First-principles data

compound  symmetry  functional  result
monoclinic SiGe$_3$S$_8$  No. 5  LAK  directionally averaged hole effective mass (harmonic mean) 0.927 m_e
cubic Ag$_2$Se  No. 224  PET-MAD-S 1.6 (machine-learned potential)  C11 38.33 GPa; C12 40.90 GPa; C44 -3.05 GPa